MS-B86bl predicts that an atomically thin sheet of trigonal InGaTe2 (No. 164) (3 monolayers) has a theoretical band gap of 0.89 eV.

DFT (r2SCAN) gives Hf substituting for La in LaCuO3 (R-3c) (1 in 8) (remark: doubtful) a substitution energy of 0.31 eV.

DFT (r2SCAN) gives the (100) surface of AgTaO3 (P4/mbm) (5.5 Å film) an ionization potential of 6.23 eV.

PET-OMat-S (machine-learned potential) gives trigonal KNaTeBr6(11-20) (No. 149) (film 7.3 angstroms in thickness) a surface energy of 0.13 J/m2.

DFT (r2SCAN) gives Ga-site Zn (ZnGa) in tetragonal Fe4CoGa (No. 123) (site fraction 1/4) (remark: doubtful) a net spin moment of the cell of 49.38 μB.

DFT (r2SCAN) gives TiNiSi-type TiPtGe(001) (film 7.5 angstroms in thickness) a density of states within about 0.2 eV of the Fermi level of 0.749 states/eV per atom.

DFT (PBEsol) predicts that In3P2As (P63mc) (remark: doubtful: the gap is so narrow that the bands may be inverted) has a hole mass (harmonic mean over directions) of 0.059 m_e.

MS-PBEl predicts that a neutral Al interstitial in MnAl5 (P21/m) (36-atom cell, Al-rich) (remark: doubtful: it includes the strain energy of another functional's geometry) has a formation energy of 1.55 eV.

DFT (r2SCAN) gives orthorhombic Sc5BiSe4(100) (No. 71) (film 7.8 angstroms in thickness) a surface energy of 0.85 J/m2.

DFT (r2SCAN) predicts that the (10-11) surface of Sn2Se3 (R-3c) (8.7 Å film) has a work function of 5.18 eV.

DFT (r2SCAN) gives monoclinic Ag2In2S3Te (No. 5) a formation energy of -0.52 eV/atom.

DFT (r2SCAN) gives N-site C (CN) (site 2 of 4) in triclinic Hf3Zr5N8 (No. 2) (site fraction 1/16) a substitution energy of 1.29 eV.

HSE06+D3(BJ) predicts that an atomically thin sheet of rhombohedral yttrium tribromide (YBr3) (No. 148) (2 monolayers) has a theoretical band gap of 5.25 eV.

DFT (PBEsol) gives Cd substituting for Cu (site 1 of 2) in AuCu3 (I4/mmm) (1 in 24) a substitution energy of 0.20 eV.

hybrid DFT (HSE06) predicts that monoclinic KCu2NbSe4 (No. 6) has a lattice constant a of 5.734 Å, a lattice constant b of 7.832 Å and a lattice constant c of 10.06 Å.

DFT (r2SCAN) predicts that Se substituting for Si in Mg2Si (Fm-3m) (1 in 16) has a lattice constant a of 6.346 Å, a mean distance from the doped site to its 8 nearest neighbours of 2.888 Å and a change in volume per atom of 0.390 %.

PBEsol+DMFT predicts that neutral interstitial H (H_i) in tetragonal HgFeC4N4S4 (No. 82) (periodic cell with 28 atoms) has a largest lasting moment of a d shell in the paramagnet of 3.632 μB and a largest instantaneous moment of a d shell of 3.721 μB.

hybrid DFT (HSE06) gives a (110)-oriented surface of tetragonal calcium silicon nitride (CaSiN2) (No. 122) (film 3.7 angstroms in thickness) an electron affinity of 1.63 eV.

DFT (PBEsol) predicts that orthorhombic TiAl2(001) (No. 59) (film 8.4 angstroms in thickness) has a work function of 4.62 eV.

N12-SX predicts that Ni substituting for Sn in Cu2ZnSnS4 (I-4) (1 in 5) has a theoretical widest gap near the Fermi level of 0.459 eV, a theoretical gap between filled and empty levels of 0.000 eV, a net spin moment of the cell of 2 μB and a largest spin moment on one atom of 1.462 μB.

DFT (r2SCAN) gives Ti substituting for In in Ni3In (P63/mmc) (1 in 6) a density of states within about 0.4 eV of the Fermi level of 0.848 states/eV per atom, a spin polarisation near the Fermi level of -35.25 %, a net spin moment of the cell of 3.381 μB and a largest spin moment on one atom of 0.236 μB.

HSE06+D3 predicts that an atomically thin sheet of triclinic CuC3NH4I (No. 2) (2 monolayers) has a theoretical smallest direct gap of 2.409 eV.

DFT (PBEsol) predicts that rhombohedral AuSn2Bi(11-20) (No. 166) (film 4.2 angstroms in thickness) (remark: doubtful) has a density of states within about 0.2 eV of the Fermi level of 0.409 states/eV per atom.

DD-PBE0 gives monoclinic LaO2 (No. 12) a theoretical widest gap near the Fermi level of 5.924 eV and a theoretical gap between filled and empty levels of 5.924 eV.